Simulation summary

With DFT (r2SCAN), we obtain for ordered Cd₀.₂₅Hg₀.₂₅Zn₀.₅Te (Amm2) (Cm ordered phase, 46% dissimilar pairs) a formation energy from the elements of -0.46 eV atom⁻¹.
Calculations on Ba2PdHg3Ga4 (P-4m2) (on the lattice of Ba2PdAu3Ga4) with DFT (r2SCAN) yield an average nearest-neighbour interatomic distance of 2.807 Å and a Hg-site bond distance averaged over the first neighbor shell of 2.672 Å.